According to GGA-PBEsol, the (0 0 1) surface of Ir4InSe8 (F-43m) (10.6 Å thick) has a surface energy per unit area of 0.5 J m⁻². At the r²SCAN level, the (1 1 0) surface of AuSb (Fm-3m) (10.0 Å thick) shows a surface energy per unit area of 0.7 J m⁻². At the r²SCAN level, the (1 0 0) surface of potassium difluoroiodate (KIO2F2) (Pca21) (12.4 Å thick) shows a surface energy per unit area of 0.3 J m⁻². According to GGA-PBEsol, the (1 0 0) surface of MgPt2Al (I4/mmm) (6.1 Å thick) has a surface energy per unit area of 1.7 J m⁻².